Computed values

- silicon, zinc–iron defect pair (Zn_Si–Fe_i), charge 0, spin 2, about Cs symmetry, nucleus: Si with 4 Si at 2.34 to 2.36 Å, 4.81 Å from the atom with the most spin, mean of 2 alike: HSE06 net spin on the atom (in its Voronoi cell) 0.033 electrons, net s spin on the atom (in its PAW sphere) 0.003 electrons, net p spin on the atom (in its PAW sphere) 0.015 electrons, net d spin on the atom (in its PAW sphere) 0.001 electrons